DFT results

Formula; Symmetry; System; Method; Remark; Electron effective mass [m_e]
ZrHf2O6; C222; -; DFT-PBEsol; -; 0.63
ordered AgGa0.5Al0.5O2; No. 7; -; DFT-PBEsol; -; 0.29
BaSrZr2O6; P4/mmm; +3% biaxial strain in the (001) plane; DFT-r2SCAN; -; 0.54
ordered Zr0.25Ti0.75O2; No. 65; -; RPBE; doubtful; 1.07
NiV2O6; -; 2D form, biaxial in-plane strain ε = +0.5%; PBEsol+U; -; 1.16
ordered Ge1.5Si1.5N4; No. 146; -; DFT-PBEsol; -; 0.35
ordered W0.25Mo0.75S2; No. 44; (010)-plane biaxial strain: +2.4%, cell clamped out of plane; PBE+D3(BJ); -; 0.62
YScTa2O8; P2; -0.8% uniaxial strain along [010]; DFT-PBEsol; doubtful; 1.79